Calculated properties

| Compound | Space group | Case | Functional | Remark | Result |
|---|---|---|---|---|---|
| sulvanite Cu₃NbTe₄ | - | - | DFT-HSE06 | - | theoretical direct gap Eg^dir 2.02 eV; theoretical band gap including spin-orbit coupling 1.40 eV |
| Sc₃Mg₂Zr₂Nb₄Al₉ | R3m, No. 160 | - | DFT-r2SCAN | - | maximum local magnetic moment 0.28 μB; μ_0M_s 0.04 T; absolute value of the spin polarization at EF 12 %; FM stabilisation energy against the most favourable competing order 13 meV per magnetic atom |
| TaCu₃Po₃Se | R3m, No. 160 | (0001) surface plane | DFT-r2SCAN | - | specific surface energy 0.46 J/m² |
| V2Mo2O11 | R-3m | - | DFT-HSE06 | - | theoretical electronic band gap 1.76 eV |
| HfZr₂V₂MnGe₃ | Pmmn, No. 59 | - | DFT-r2SCAN | - | volume 17.0 A^3/atom |
| MoGa₆Al₇Sb₆As₇O | P1, No. 1 | - | r2SCAN+rVV10 | - | shear modulus 31 GPa; Young's modulus E 78 GPa |
| MoIr2 | Pnma | - | DFT-r2SCAN | - | mean E_vac for a set of vacancies 2.80 eV |
| NpB₆O₁₂ | R3̄, No. 148 | - | DFT-HSE06 | - | theoretical electronic band gap 3.65 eV |
| trirutile zinc tantalate | - | (110) surface plane | DFT-r2SCAN | - | ionization potential (IP) 7.88 eV |
| TaPd₃ | Pmmn, No. 59 | (021) surface plane | DFT-r2SCAN | - | work function 4.66 eV |
| HfTiN | Pmn2₁, No. 31 | (111) surface plane | DFT-r2SCAN | - | specific surface energy 2.24 J/m² |
| Rb₃₂AcTi₇O₃₁F | P1, No. 1 | - | DFT-r2SCAN | - | bulk modulus B 32 GPa |
| TaNbInC | P-3m1 | - | DFT-r2SCAN | - | ρ_calc 10.38 g cm⁻³; cohesive energy (E_coh) 6.52 eV/atom; N(EF) 0.688 per eV per atom |
| LiCaN | Pnma, No. 62 | - | DFT-r2SCAN | - | volume 14.1 A^3/atom |
| Na2BaGeTe4 | I-42m | (310) surface | r2SCAN+rVV10 | - | specific surface energy 0.40 J/m² |
| Ti₉Ni₂Ru₁₈B₈ | P4/mbm, No. 127 | - | DFT-r2SCAN | the magnetic order is undecided | maximum local magnetic moment 0.93 μB; μ_0M_s 0.09 T; absolute value of the spin polarization at EF 4 %; FM stabilisation energy against the most favourable competing order 2 meV per magnetic atom |
| LiNd₃CuHf(SO₄)₄(TeO₃)₄ | P1, No. 1 | - | DFT-HSE06 | - | ρ_calc 5.03 g cm⁻³; energy relative to the most stable decomposition products 25 meV per atom |
| CuBe2InTe4 | I-42m | - | HSE06+D3 | - | theoretical direct gap Eg^dir 2.22 eV; theoretical band gap including spin-orbit coupling 1.22 eV; ρ_calc 5.87 g cm⁻³; energy relative to the most stable decomposition products 36 meV per atom |
| Zr₂AlN MAX phase | - | neutral missing N atom (v_N), N-rich | DFT-r2SCAN | - | formation enthalpy 4.83 eV |
| Mg2Zn2CrN4S | C2 | - | DFT-r2SCAN | - | ρ_calc 4.09 g cm⁻³; energy relative to the most stable decomposition products 90 meV per atom; cohesive energy (E_coh) 3.84 eV/atom |
| Cr₄O₃(AsO₄)₂ | P1̄, No. 2 | - | DFT-HSE06 | - | theoretical electronic band gap 3.37 eV |
| ordered Zr₂W₀.₅Mo₀.₅CN | Pmma, No. 51 | (001) surface plane | DFT-r2SCAN | - | work function 2.29 eV |
| LiNiAu₆ | Pmmm, No. 47 | (101) surface plane | DFT-r2SCAN | on the first side of (101), with the saddle 0.04 eV below the gas | Ea(H₂(g) dissociative adsorption, r2SCAN) 0 eV |
| orthorhombic calcium zirconium oxide | Pnma, No. 62 | - | a fit to the RPA's screening (on r2SCAN's bands) | - | screening parameter 1.42 Å⁻¹ |